Simulation summary

According to r²SCAN+rVV10, the band of the O-H stretch of weakly hydrogen-bonded OH bonded to two Al (the lower in wavenumber of 2 such; one mode per cell) at the reacting site before the step O-SiMe3* + TiCl4 → O-TiCl3* + SiMe3Cl (earlier: SiMe3(NMe2) binds at O-H and loses NMe2 as HNMe2) on (0001)-oriented α-Al2O3 with a hydroxylated surface (15.3 bridging OH sites/nm²) (simulation cell of 1.4 nm²) has an average length of the stretching bonds of 0.957 Å, a Cartesian harmonic force constant k coupling the two atoms along their bond of 50.4 eV/Å² and a hydrogen-to-carbon distance in the hydrogen bond of 2.28 Å. According to DFT-r2SCAN, substitutional Nb on the Si site at the interstitial-type Frank partial dislocation in silicon (space group Fd-3m, #227) (Burgers vector 1/3⟨111⟩, line along ⟨110⟩, fault plane (111), core structure: 5/7 ring, with every atom fourfold, one defect per 15.4 Å of line) (remark: this method missed its lab check) has a defect–dislocation interaction energy, attraction counted as positive, Fermi energy 0.16 eV above the valence band edge of 2.13 eV and a defect–dislocation interaction energy, attraction counted as positive, Fermi energy 0.42 eV above the valence band edge of 2.14 eV. According to DD-PBE0 on HSE06 geometries, Nb_Hf-O_i in monoclinic hafnium oxide (charge -2, spin 1/2, about C1 symmetry, nucleus: Hf with 7 O at 2.04 to 2.24 Å, 4.14 Å from the atom with the most spin) has a N↑ − N↓ in the atom's Voronoi cell of 0.002 electrons. At the transition-state theory on r²SCAN+rVV10 level, one H2 molecule in WO3 in non-crystalline form (at the migration bottleneck of one glass model, centred 3.17 Å from the nearest atom before gas insertion, tightest contact 3.09 Å from guest H to host O) (remark: not checked against measurements; a learned potential made the glass; its cells are open ones, with large voids; may be far too high, as there is hardly a barrier; a lower path may be missing; the top is approximate, as no saddle converged; uncertain by an order of magnitude or more; a real film may be far more permeable) shows a base-10 logarithm of the gas permeability of that cell in mol/(m·s·Pa) at 25 °C in the dilute limit of -11.2, a base-10 logarithm of the gas permeability of that cell in mol/(m·s·Pa) at 200 °C in the dilute limit of -11.2 and a base-10 logarithm of the gas permeability of that cell in mol/(m·s·Pa) at 400 °C in the dilute limit of -11.1. According to harmonic transition-state theory on r²SCAN+rVV10//rev-vdW-DF2, the reaction Pt(CH3)3(Cp)* → Pt(CH2)(CH3)2(Cp)* + H* on Si-terminated PtSi(011) (axes b < a < c) precovered with 17.7 Pt per nm² (A = 1.58 nm²) (remark: the same calculation in rev-vdW-DF2 missed its lab check on clean surfaces' barriers; an adsorbed state may be short-lived; the barrier may be far too high, as the path may not begin at the reactant's lowest pose; may be too fast, as any rise to the separated fragments isn't counted) has a log10 k_fwd (s⁻¹) at 200 °C of 8.0, a log10 k_fwd (s⁻¹) at 300 °C of 8.9 and a log10 k_fwd (s⁻¹) at 400 °C of 9.6. According to DD-RSH-CAM, Pb_Ga in ordered Ga0.75Al0.25P (space group P-43m, #215) (ordered alloy) (remark: this method missed its lab check on levels) has a ZPL for capture of a valence-band hole (initial charge state 0) of 1.82 eV, a relaxation energy for hole capture in charge state 0 of 0.20 eV, a mean phonon energy of the q → q + 1 hole-capture transition with q = 0 of 40 meV, a Huang–Rhys factor (lower bound) for hole capture in the 0 charge state of 5.1, a classical hole capture barrier from the configuration coordinate diagram (initial charge 0) of 3.24 eV and a free-to-bound emission peak (radiative hole capture, initial q = 0) of 1.61 eV. At the PW6B95-D3(BJ)//ωB97X-D3(BJ) level, the gas-phase reaction Ru(C2H5)Cp(CO)2 + Si(OH)2(OSiH3)2 → Ru(OSi(OH)(OSiH3)2)Cp(CO)2 + C2H6 (second reactant: a molecular model of a geminal silanol; surface modeled: silica) (remark: not checked against measurements; DFT didn't confirm the whole path) shows a 298 K enthalpy of the transition structure for elementary step 1 of 2 on the singlet PES relative to infinitely separated reactants of 118.7 kJ/mol. According to ωB97M-V//ωB97X-D3(BJ), gaseous P(SiMe3)Cl2 (name: dichloro(trimethylsilyl)phosphine) has a P 3p character of the vertically ionized orbital of 48 %, a Cl 3p character of the vertically ionized orbital of 28 %, a Si 3p character of the vertically ionized orbital of 8 %, a C 2p character of the vertically ionized orbital of 6 %, a P 3s character of the vertically ionized orbital of 5 % and a r_rms of the orbital vacated on vertical ionisation of 2.0 Å.